DFT results

freestanding HfO2 membrane with (110) faces and 8 cation layers, derived from the polar oIII polymorph (Pca2_1), polar axis c, with 3 H2O taken up on each face per 36 Å² cell by r2SCAN+rVV10 (remark: not checked against measurements; sensitive to the arrangement of H; the k-mesh can miss a band edge) → mean IE of the two faces 5.83 eV, average electron affinity (EA) of the top and bottom surfaces 0.76 eV, calculated energy band gap (counting any surface states) 5.07 eV
a free-standing (110) film of 6 cation layers cut from tetragonal (P42/nmc) ZrO2, indexed on a 3.6 × 3.6 × 5.2 Å cell, at +1.5% biaxial strain, bare, held to its symmetry by r2SCAN+rVV10 (remark: not checked against measurements; keeps its phase only while its symmetry is held; the k-mesh can miss a band edge) → mean IE of the two faces 7.21 eV, average electron affinity (EA) of the top and bottom surfaces 3.78 eV, calculated energy band gap (counting any surface states) 3.43 eV
t-Hf0.5Zr0.5O2 (100) slab in vacuum (P42/nmc, 8 cation layers), indexed on a 3.6 × 3.6 × 5.2 Å cell, Hf and Zr in alternate planes, at -3% biaxial strain, bare by one-shot HSE06 on r2SCAN+rVV10 orbitals and geometries (remark: not checked against measurements; the film left that phase as it relaxed, and what it became depends on the search; the k-mesh can miss a band edge) → ionization energy of the surface with the higher vacuum level 7.14 eV, ionization energy (IE) on the side with the lower vacuum energy 6.95 eV, χ (face with higher E_vac) 2.40 eV, χ (surface with lower E_vac) 2.21 eV, calculated energy band gap (counting any surface states) 4.75 eV
free-standing rutile (P42/mnm) TiO2(101) slab with 6 cation layers, 2×1 cell, with 2 × (O replaced by NH) on each face per 50 Å² cell by r2SCAN+rVV10 (remark: the same calculation in HSE06 missed its lab check; sensitive to the arrangement of H; the k-mesh can miss a band edge) → ionization energy from the bulk VBM averaged over both surfaces 6.59 eV